amorphous gallium-zinc oxide (1:5 Ga:Zn), 11 O atoms (those within 4 Å of the defect) at an O vacancy (charge +2; the missing O was bonded to 1 Ga and 2 Zn; nearest metals Zn at 2.2 Å, Zn at 2.3 Å, Ga at 2.7 Å, Ga at 3.1 Å and Zn at 3.3 Å); r²SCAN (remark: not checked against measurements; a learned potential made the glass; includes a lasting rearrangement of the glass; without the cell's charged background, about 0.2 eV higher per unit of positive charge); average O 1s XPS binding-energy shift (initial-state approximation, referenced to the same atoms without the defect) 0.12 eV